Computed values

When the Sr7Al6ZrO18 (14-50) surface (R-3) is calculated with r²SCAN, the surface energy per unit area is 1.30 J m⁻².
When Cu3GeO5 (P63/mmc) is calculated with r²SCAN, the crystal density is 5.42 g/cm3, the ΔE vs. competing phases is 287 meV/atom, the cohesive energy per atom is 4.14 eV/atom and the N(EF) is 0.65 per eV per atom.
When AuBe (Cmcm) is calculated with r²SCAN, the net magnetic moment μ is 0.00 μB/atom.
When Co2IrSn (P-3) is calculated with r²SCAN, the crystal density is 11.66 g/cm3, the ΔE vs. competing phases is 118 meV/atom, the cohesive energy per atom is 4.97 eV/atom and the N(EF) is 0.54 per eV per atom.
We ran r²SCAN on Ca4ScAsS4 (I4/mmm) and found that its volume per atom is 22.5 A^3/atom.
We ran r²SCAN on the double perovskite Cs2BiCuCl6 (210) surface (remark: perhaps lowered by a distortion) and found that its surface energy per unit area is 0.20 J m⁻².
When Ba3Zr2O6 (I4/mmm) is calculated with r²SCAN, the volume per atom is 17.5 A^3/atom.
We ran r2SCAN+rVV10 on IrWSe5 (P21) and found that its crystal density is 8.71 g/cm3, its ΔE vs. competing phases is 121 meV/atom, its cohesive energy per atom is 4.55 eV/atom and its N(EF) is 0.22 per eV per atom.